Computed values

Crystal, Symmetry, System, Theory, Remark, Formation energy [eV]
MgZn₆Te₇, "R3m, rhombohedral", "neutral Te antisite on the Zn site (site 6 of 6), 42-atom host supercell, chemical potentials taken from the elemental phases", r2SCAN meta-GGA, -, 2.91
Hf2TiSe3Te3, P3m1, "neutral Te vacancy (site 3 of 3), 36-atom cell, from the pure elements", rVV10, -, 2.44
PbHgZn₂Te₄, "Pmm2, orthorhombic", "neutral vacant Te site (next to 2 Hg and 2 Zn), 32-atom host supercell, chemical potentials taken from the elemental phases", r2SCAN meta-GGA, -, 1.98
Ti₇TaC₄, "R3m, rhombohedral", "neutral vacant C site (next to 6 Ti), 24-atom host supercell, chemical potentials taken from the elemental phases", MACE-MPA-0 (machine-learned potential), -, 2.63
Sr₂Pd₄GeBi₃, "P-4m2, tetragonal", "neutral vacant Pd site (site 2 of 3), 30-atom host supercell, chemical potentials taken from the elemental phases", DFT (PBEsol), -, 0.68
sodium orthotitanate, "P-1, triclinic", "neutral interstitial H, 36-atom host supercell, chemical potentials taken from the elemental phases", r2SCAN+D3(BJ), -, 1.98
Ga₇AlAs₂Sb₆, "Cm, monoclinic", "neutral vacant Ga site (site 4 of 5), 32-atom host supercell, chemical potentials taken from the elemental phases", DFT (PBEsol), doubtful, 1.79
La₂Pt₃AgSi₄, "P-4m2, tetragonal", "neutral vacant Si site (site 2 of 3), 40-atom host supercell, chemical potentials taken from the elemental phases", MACE-MPA-0 (machine-learned potential), -, 1.53
SnGe₂Si₄, "Imm2, orthorhombic", "neutral Ge antisite on the Sn site (next to 2 Ge and 2 Si), 28-atom host supercell, chemical potentials taken from the elemental phases", optB88-vdW, doubtful: it includes the strain energy of another functional's geometry, -0.52
TiTaCr₄, "F-43m, cubic", "neutral Ti antisite on the Cr site, 24-atom host supercell, chemical potentials taken from the elemental phases", PET-OMat-S (machine-learned potential), -, 0.54
Cs2KCdF6, C2/m, "neutral F vacancy (4-fold site), 30-atom cell, from the pure elements", r2SCAN meta-GGA, doubtful, 0.64
Nb₅B₂As, "Fmmm, orthorhombic", "neutral interstitial N, 32-atom host supercell, chemical potentials taken from the elemental phases", r2SCAN meta-GGA, -, -0.33